Computed values

* α-cristobalite SiO2(101) with 4.9 single silanols per nm², O atom (in C4H15HfN2O3Si; bonded to Si and Hf; accepting an H bond from O) of the adsorbed product of the step Hf-O-H* + SiH(NMe2)3 → Hf-O-SiH(NMe2)2* + HNMe2 (earlier: HfCl4 binds at O-H and loses Cl as HCl, then H2O replaces the grafted group's Cl with OH, releasing HCl (three times)), coverage 0.61 per nm²: HSE06 ΔSCF on r²SCAN+rVV10 geometries (remark: its lab check passed, but had no case like this; the product may have lower forms) O 1s core-level binding energy (CLBE, from the surface's pre-adsorption vacuum level, aligned to one measured peak) 536.74 eV, O 1s BE shift from the substrate signal -1.21 eV
* non-crystalline In-Zn oxide of metal composition In:Zn = 1:3, Zn atom (bonded to 5 O at 1.97 to 2.44 Å), defect-free, quenched sample 2: LAK on r²SCAN geometries (remark: such values missed their lab check; a learned potential made the glass) ⁶⁷Zn quadrupolar coupling constant C_Q 10.4 MHz
* (100)-cut slab of alpha-PbO$_2$-type TiO$_2$ (Pbcn) with 2 cationic layers and vacuum on both sides, indexed on a 4.5 × 5.5 × 4.9 Å cell, bare: one-shot HSE06 on r²SCAN+rVV10 orbitals and geometries (remark: not checked against measurements; the film left that phase as it relaxed, and what it became depends on the search; these methods wrongly put other TiO2 phases below rutile) ΔE vs. bulk rutile (P42/mnm) 970.3 meV per cation
* gas-phase dissociation TiMeCl → TiMe + Cl: r²SCAN-D4//ωB97X-D3(BJ) (remark: not checked against measurements) BDE(0 K) 4.94 eV
* a-In–Ga–Zn–O with cation ratio In:Ga:Zn = 1:2:1, Ga atom (neighbours O at 1.87, 1.88, 1.89, 1.94 and 2.11 Å; nearest metal Ga at 2.92 Å; 3.05 Å from the defect) at interstitial H (charge 0; as H on metal; nearest metals Ga at 1.7 Å, Ga at 2.7 Å, In at 2.9 Å, Ga at 3.0 Å and Ga at 3.1 Å): HSE06 on r²SCAN geometries (remark: a learned potential made the glass; this form is never the stable one in HSE06) s-channel spin population in the atom's projector augmented-wave sphere 0.000 electrons, atomic p spin population (PAW sphere) -0.001 electrons, on-site d spin population (PAW sphere) 0.000 electrons
* amorphous HfO2 with 6.7 OH per nm², inhibitor layer of butylphosphonic acid (bound by BuPO3H2 + OH* → PC4H10O3* + H2O), 1.19 nm² cell: r²SCAN+rVV10 (remark: this method missed its lab check on layers' densities and losses; one patch of a glass that a learned potential made; sensitive to the site; some protons have moved) full-layer coverage, until sites run out or further molecules gain over 1.2 eV less than the first 3.3 molecules per nm²
* non-crystalline In-Zn oxide of metal composition In:Zn = 1:2, O atom (bonded to 2 In and 2 Zn; 3.10 Å from the defect) at interstitial H (charge -1; as a hydroxyl; nearest metals Zn at 2.4 Å, Zn at 2.5 Å, In at 2.6 Å, In at 2.6 Å and In at 2.8 Å): LAK on r²SCAN geometries (remark: such values missed their lab check; a learned potential made the glass; it may ionize in a larger cell; metals trap two of the electrons, and in HSE06 such forms are almost never as stable as charge +1; includes a lasting rearrangement of the glass) ¹⁷O quadrupolar coupling constant C_Q 2.90 MHz
* gas-phase ion-pair formation e⁻ + AlCl3(py) → AlCl3⁻ + pyridine⁺ + e⁻, py: pyridine: PBE0-D3(BJ)//ωB97X-D3(BJ) (remark: not checked against measurements) thermochemical threshold at 0 K 9.26 eV
* (2×1)-reconstructed Si(100) surface with each dimer atom capped by a single H, band of the antisymmetric N-C stretch of CH3 bonded to N (mixed with the rock of CH3 bonded to N; 2 modes per cell) at the reacting site after the step Si-H* + HfCp(NMe2)3 → Si-Hf(C5H5)(NMe2)2* + HNMe2, 1.2 nm² cell: r²SCAN+rVV10 (remark: the product may have lower forms) intensity-weighted harmonic frequency ΣI_iω_i/ΣI_i 1172 cm-1
* a-In–Ga–Zn–O with cation ratio In:Ga:Zn = 1:1:2, O atom (neighbours Zn at 2.01 Å (which has 4 O), Zn at 2.07 Å (4 O), In at 2.10 Å (4 O), In at 2.11 Å (5 O); 3.06 Å from the defect) at an O vacancy (charge +1; the missing O was bonded to 1 In and 3 Zn; nearest metals Zn at 1.9 Å, In at 1.9 Å, Zn at 2.3 Å, Zn at 2.5 Å and Zn at 3.5 Å): HSE06 on r²SCAN geometries (remark: not checked against measurements; a learned potential made the glass; this form is never the stable one in HSE06) isotropic component of the ¹⁷O hyperfine tensor -54.7 MHz, principal ¹⁷O HFCC (smallest in magnitude) -40.5 MHz, oxygen-17 principal hyperfine parameter A of intermediate magnitude -40.8 MHz, principal value of A(¹⁷O) with the largest magnitude -82.9 MHz
* gas-phase dissociation SiMe(NEt2) → Si(NEt2) + CH3: B2GP-PLYP-D3(BJ)//ωB97X-D3(BJ) (remark: not checked against measurements) BDE(0 K) 2.99 eV
* alpha-MoSi2 in I4/mmm, Ga on Mo's site: DFT (PBEsol) (remark: not checked against measurements) change in defect formation energy at -1.5% volumetric strain under hydrostatic deformation 102 meV, change in defect formation energy at +1.5% volumetric strain under hydrostatic deformation -108 meV, formation energy relative to the unstrained crystal at -2% biaxial strain in the (001) plane 320 meV, formation energy relative to the unstrained crystal at +2% biaxial strain in the (001) plane -497 meV, formation energy change ΔE$_{form}$ (uniaxial stress ∥ [100], -1% strain) 60 meV, formation energy change ΔE$_{form}$ (uniaxial stress ∥ [100], +1% strain) -89 meV